| compound | space group | case | functional | mean distance to the nearest neighbour [Å] | distance between the film's outermost nuclei [Å] | shortest distance between two atoms [Å] |
|---|---|---|---|---|---|---|
| (11-20)-oriented hexagonal Ca3SeC3 surface | P-6m2 | 8.1 Å slab | HSE06 | 2.024 | 6.925 | 1.316 |
| corundum-type In2O3 | R-3c | (0001) surface, 4.9 Å film | HSE06 | 2.020 | 3.192 | 1.987 |
| (100)-oriented tetragonal Na2MgSnSe4 surface | I-4 | 10.3 Å slab | PBEsol | 2.628 | 9.971 | 2.468 |
| (110)-oriented tetragonal Ti2MoMn3 surface | P4/mmm | 6.2 Å slab | PBEsol | 2.494 | 4.316 | 2.421 |
| (0001)-oriented rhombohedral CoCu6 surface | R-3m | 14.4 Å slab | r2SCAN | 2.514 | 12.43 | 2.514 |
| (100)-oriented tetragonal YCuAs2 surface | I4/mmm | 7.7 Å slab | r2SCAN | 2.585 | 6.656 | 2.322 |
| (110)-oriented tetragonal ordered MgS0.5Te0.5 surface | I-42d | 10.7 Å slab | HSE06 | 2.497 | 9.053 | 2.352 |
| BaYPt2P2 | P-3m1 | (11-20) surface, 8.2 Å film | r2SCAN | 2.583 | 6.715 | 2.325 |
| (10-10)-oriented hexagonal Y3CuGa2Al3 surface | P-62m | 17.9 Å slab | r2SCAN | 2.741 | 16.81 | 2.642 |
| (100)-oriented tetragonal Sc4SiTe3 surface | I4/mmm | 11.4 Å slab | r2SCAN | 2.746 | 9.164 | 2.576 |
| (10-10)-oriented hexagonal Y2RuFe3 surface | P63/mmc | 8.7 Å slab | PBEsol | 2.565 | 7.594 | 2.296 |
| (010)-oriented monoclinic NiCu5Al4 surface | Cm | 4.1 Å slab | r2SCAN | 2.421 | 2.306 | 2.354 |